Calculated properties

rhombohedral UHf2Mo2 (space group R-3m) | PBE | crystallographic density Dx: 13.43 g/cm^3 | decomposition energy ΔEd (compound minus competing phases): 197 meV per atom | E_coh per atom: 6.24 eV/atom | N(EF): 1.30 per eV per atom
orthorhombic KB2H7 (space group Pnn2) | r2SCAN | crystallographic density Dx: 1.02 g/cm^3 | E_coh per atom: 3.24 eV/atom
tetradymite Bi2Te2S (space group R-3m) | PBE | crystallographic density Dx: 6.84 g/cm^3 | decomposition energy ΔEd (compound minus competing phases): -12 meV per atom | E_coh per atom: 2.88 eV/atom [experimental value: density 7.5 g/cm³ (tetradymite, natural mineral)]
tetragonal LuYTaVO8 (space group I-4) | r2SCAN | crystallographic density Dx: 7.26 g/cm^3 | E_coh per atom: 7.03 eV/atom
LiZnMn2S4 (space group I-4) | r2SCAN | crystallographic density Dx: 3.16 g/cm^3 | E_coh per atom: 3.69 eV/atom | N(EF): 0.427 per eV per atom
orthorhombic Tl3TaS4 (space group Pmn21) | PBE | crystallographic density Dx: 5.50 g/cm^3 | decomposition energy ΔEd (compound minus competing phases): 22 meV per atom | E_coh per atom: 3.97 eV/atom
rhombohedral Co2Cr3RhS8 (space group R-3m) | r2SCAN | crystallographic density Dx: 4.36 g/cm^3 | decomposition energy ΔEd (compound minus competing phases): 7 meV per atom | E_coh per atom: 4.35 eV/atom
cubic Cs2FeNiH6 (space group Fm-3m) | r²SCAN+rVV10 | crystallographic density Dx: 4.40 g/cm^3 | decomposition energy ΔEd (compound minus competing phases): 389 meV per atom | E_coh per atom: 2.40 eV/atom | N(EF): 0.26 per eV per atom
ThCo2As2 (space group I4/mmm) | r2SCAN | crystallographic density Dx: 9.97 g/cm^3 | E_coh per atom: 4.94 eV/atom | N(EF): 0.30 per eV per atom
triclinic Li11Ni2N5 (space group P1) | r2SCAN | crystallographic density Dx: 2.09 g/cm^3 | decomposition energy ΔEd (compound minus competing phases): 13 meV per atom | E_coh per atom: 3.24 eV/atom
cubic LiMgAuSn (space group F-43m) | r2SCAN | crystallographic density Dx: 7.92 g/cm^3 | decomposition energy ΔEd (compound minus competing phases): 72 meV per atom | E_coh per atom: 2.91 eV/atom | N(EF): 0.13 per eV per atom
hexagonal LaSnSbO6 (space group P6322) | r2SCAN | crystallographic density Dx: 6.11 g/cm^3 | decomposition energy ΔEd (compound minus competing phases): -4 meV per atom | E_coh per atom: 5.32 eV/atom
rhombohedral LiMnPO4·6H2O (space group R3) | r²SCAN+U+rVV10 | crystallographic density Dx: 2.17 g/cm^3 | decomposition energy ΔEd (compound minus competing phases): 30 meV per atom
LuCu5S4 (space group P2/c) | PBE | crystallographic density Dx: 6.10 g/cm^3 | decomposition energy ΔEd (compound minus competing phases): 35 meV per atom | E_coh per atom: 4.00 eV/atom [experimental value: LuCu5S4 (hexagonal Cu5RTe4 type): density 5.77 g/cm³ (direct density measurement)]
orthorhombic LiBa3Zn5 (space group Fdd2) | r2SCAN | crystallographic density Dx: 4.69 g/cm^3 | E_coh per atom: 1.83 eV/atom | N(EF): 0.799 per eV per atom
rhombohedral CeZnPN (space group R-3m) | r²SCAN+rVV10 | crystallographic density Dx: 6.11 g/cm^3 | E_coh per atom: 4.79 eV/atom
α-potassium bifluoride (space group I4/mcm) | r2SCAN | crystallographic density Dx: 2.45 g/cm^3 | decomposition energy ΔEd (compound minus competing phases): -44 meV per atom | E_coh per atom: 3.66 eV/atom [experimental value: density 2.37 g/cm³ (tetragonal, 298 K)]
orthorhombic Sc2B3C (space group Pmm2) | r²SCAN+rVV10 | crystallographic density Dx: 3.95 g/cm^3 | E_coh per atom: 6.68 eV/atom | N(EF): 0.217 per eV per atom
tetragonal La2CrRhO6 (space group I4/m) | PBE | crystallographic density Dx: 7.19 g/cm^3 | decomposition energy ΔEd (compound minus competing phases): 156 meV per atom | E_coh per atom: 6.10 eV/atom | N(EF): 0.03 per eV per atom
Li2NiOsO6 (space group R3) | r²SCAN+rVV10 | crystallographic density Dx: 6.40 g/cm^3 | decomposition energy ΔEd (compound minus competing phases): 23 meV per atom | E_coh per atom: 4.85 eV/atom
cubic Cs2SrCaH6 (space group Fm-3m) | r2SCAN | crystallographic density Dx: 3.14 g/cm^3 | decomposition energy ΔEd (compound minus competing phases): 16 meV per atom | E_coh per atom: 2.42 eV/atom
tetragonal uranium oxytelluride (space group P4/nmm) | r2SCAN | crystallographic density Dx: 10.19 g/cm^3 | E_coh per atom: 5.93 eV/atom | N(EF): 0.23 per eV per atom [experimental value: density 10.55 g/cm³ (tetragonal)]
NH4SiBr3 (space group R3c) | r²SCAN+rVV10 | crystallographic density Dx: 2.78 g/cm^3 | decomposition energy ΔEd (compound minus competing phases): 123 meV per atom | E_coh per atom: 3.12 eV/atom
triclinic K3BiO4 (space group P-1) | r2SCAN | crystallographic density Dx: 4.28 g/cm^3 | decomposition energy ΔEd (compound minus competing phases): -49 meV per atom | E_coh per atom: 3.46 eV/atom